| Crystal | Space group | Case | Functional | Remark | Result |
|---|---|---|---|---|---|
| Mo (molybdenum) | #229 | strained along the (100) plane normal, no lateral cell relaxation | DFT-r2SCAN | - | minimum acoustic wave modulus ρv_min² (6% strain in tension) 75.3 GPa; minimum acoustic wave modulus ρv_min² (9% strain in tension) 58.3 GPa |
| RuAl (ruthenium aluminide) | #221 | uniaxial tension along [100] superimposed on a constant hydrostatic tensile stress of 2 GPa, other stress components relaxed, stress and strain relative to the hydrostatic state | DFT-r2SCAN | - | minimum acoustic wave modulus ρv_min² (15% strain in tension) 52.9 GPa |
| TiN (titanium mononitride) | #225 | tensile loading in the [221] direction, uniaxial stress state | DFT-r2SCAN | - | minimum acoustic wave modulus ρv_min² (10% strain in tension) 105.3 GPa; minimum acoustic wave modulus ρv_min² (12.5% strain in tension) 75.2 GPa |
| Cu (copper) | #225 | uniaxial tension along [100] superimposed on a constant hydrostatic pressure of 4 GPa, other stress components relaxed, stress and strain relative to the hydrostatic state | DFT-r2SCAN | past the first instability in r2SCAN | minimum acoustic wave modulus ρv_min² (10% strain in tension) -2.5 GPa; minimum acoustic wave modulus ρv_min² (12.5% strain in tension) -8.3 GPa; minimum acoustic wave modulus ρv_min² (20% strain in tension) -21.9 GPa; minimum acoustic wave modulus ρv_min² (32.5% strain in tension) -33.4 GPa |
| HfO2 (hafnia) | #14 | baddeleyite structure, a < b < c, β = 100°, (110)[001] shear, all other stress components relaxed | DFT-r2SCAN | - | minimum eigenvalue of the acoustic tensor at 13.1% shear strain 5.6 GPa |